{"formula": "Al3GaN2As2", "sg": "Amm2", "xc": "PET-OMAD-S (machine-learned potential)", "V/N [Å3/atom]": 15.9}
{"formula": "GePb3", "sg": "I-42d", "xc": "LAK", "DOS near E_F (about ±0.2 eV) [states/eV per atom]": 0.245}
{"formula": "BaMgGa", "sg": "P4/nmm", "case": "lattice fixed to that of BaMgSi", "xc": "r²SCAN", "mean nearest-neighbor separation [Å]": 3.034, "mean bond length between the Ga site and its 4 nearest neighbours [Å]": 2.814}
{"formula": "rhombohedral potassium iodate", "xc": "PET-OMAD-S (machine-learned potential)", "remark": "without LO-TO splitting", "highest phonon wavenumber at q = 0 (without LO–TO splitting) [cm^-1]": 633}
{"formula": "Cu2HgSnTe4", "sg": "I-42m", "case": "+1.5% shear strain between [110] and [001]", "xc": "r²SCAN", "mean nearest-neighbor separation [Å]": 2.641, "shortest Hg–neighbor distance in the first coordination shell [Å]": 2.847, "longest Hg bond length in the first coordination shell [Å]": 2.848}
{"formula": "MgY2Ag", "sg": "P4/mmm", "xc": "r²SCAN", "remark": "without LO-TO splitting", "highest phonon wavenumber at q = 0 (without LO–TO splitting) [cm^-1]": 226}
{"formula": "Be2Si2P3As", "sg": "C2", "xc": "PBEsol", "formation energy per atom [eV atom⁻¹]": -0.33}
{"formula": "Pb2CdSn3Te6", "sg": "C2/m", "xc": "HSE06", "formation energy per atom [eV atom⁻¹]": -0.35}
{"formula": "Na2TiTeO6", "sg": "R-3", "xc": "MACE-MPA-0 (machine-learned potential)", "bulk modulus B_0 [GPa]": 138}
{"formula": "Hg2GeTe4", "sg": "I-4", "case": "+2.25% shear strain between [001] and [100]", "xc": "PBEsol", "strain energy [meV/atom]": 0.917, "shearing stress (τ) [GPa]": 0.416}
{"formula": "Pb2CaAsBr2Cl", "sg": "P4/mmm", "xc": "LAK", "DOS near E_F (about ±0.2 eV) [states/eV per atom]": 0.053}
{"formula": "Ta3NbPd8", "sg": "C2/m", "xc": "revTPSS", "remark": "doubtful: it includes the strain energy of another functional's geometry", "enthalpy of mixing ΔH_mix from the Immm end members TaPd2 and NbPd2 [meV/atom]": 0.123}